Simulation summary

1. amorphous HfO2 with 6.7 OH/nm², reaction [C2H3O2]* + HfCp(OMe)3 → OMe* + [C2H3O2]Hf(C5H5)(OMe)2* (HfCp(OMe)3 = (cyclopentadienyl)trimethoxohafnium) at a full inhibitor layer of acetic acid (bound by AcOH + OH* → C2H3O2* + H2O; 6.7 per nm²), less one molecule per cell,, 10 Pa gas pressure, 1.19 nm² cell: transition-state theory on rev-vdW-DF2//r2SCAN+rVV10 (remark: not checked against measurements; a higher saddle may lie on the way; an unconfirmed saddle; one patch of a glass that a learned potential made; with estimated vibrations) log10 of the rate constant from the adsorbed state in s⁻¹ at 250 °C -4.7
2. clean tungsten (110) surface, reaction Mo(NtBu)2(NMe2)2 → Mo(NtBu)(NMe2)2* + NtBu* (Mo(NtBu)2(NMe2)2 = bis(tert-butylimido)bis(dimethylamido)molybdenum) at a full inhibitor layer of aniline (bound by aniline → C6H6N* + ½ H2; 2.7 per nm²), 10 Pa gas pressure, 1.48 nm² cell: transition-state theory on optB88-vdW//r2SCAN+rVV10 (remark: not checked against measurements; from a constrained structure, not a true saddle; with estimated vibrations) log10 of the rate constant from the adsorbed state in s⁻¹ at 250 °C -38.5